Computed values

When PbHf0.75Ti0.25O3/Ba0.5Sr0.5TiO3 on PbZr0.5Ti0.5O3(001) is calculated with a dielectric-dependent hybrid with spin–orbit coupling, the VBM of the first layer relative to the second layer is 0.549 eV, the theoretical energy gap of the first layer is 3.13 eV and the theoretical energy gap of the second layer is 3.16 eV.

When the interface of Y0.5La0.5LuO3 with BaZrO3 on Y0.5La0.5LuO3(001) is calculated with a dielectric-dependent hybrid with spin–orbit coupling, the VBM of the first layer relative to the second layer is 0.732 eV, the theoretical energy gap of the first layer is 6.42 eV and the theoretical energy gap of the second layer is 5.27 eV.